Calculated properties

With DFT-LDA, we obtain for a (110) superlattice of perovskite SrTiO3 and BaTiO3 (2 and 2 cation planes in turn, stress-free) (remark: not checked against measurements) an energy measured from the phase-separated perovskites 0.5 SrTiO3 + 0.5 BaTiO3 of 19.5 meV per formula unit.